Simulation summary

B<sub>2</sub>Al<sub>3</sub>P<sub>5</sub> [R3m, #160] was studied in r2SCAN, where its ρ equals 2.523 g/cm^3, its mean nearest-neighbour distance equals 2.136 Å, its a equals 3.603 Å, its lattice parameter c equals 45.23 Å and its average distance from the B site to its 4 nearest neighbors equals 2.121 Å. HgIn4P4Se [R3m] was studied in r2SCAN, where its ρ equals 5.428 g/cm^3, its mean nearest-neighbour distance equals 2.545 Å, its a equals 4.196 Å, its lattice parameter c equals 51.92 Å and its average distance from the Se site to its 4 nearest neighbors equals 2.688 Å. Be<sub>2</sub>Zn<sub>5</sub>Se<sub>2</sub>Te<sub>5</sub> [R3m, #160] was studied in r2SCAN, where its ρ equals 5.354 g/cm^3, its mean nearest-neighbour distance equals 2.493 Å, its a equals 4.151 Å, its lattice parameter c equals 71.12 Å and its average distance from the Be site to its 4 nearest neighbors equals 2.454 Å. AlSnSb [P-3m1, #164] was studied in r2SCAN, where its ρ equals 4.633 g/cm^3, its mean nearest-neighbour distance equals 2.698 Å, its a equals 4.485 Å, its lattice parameter c equals 11.01 Å and its average distance from the Sn site to its 4 nearest neighbors equals 2.790 Å.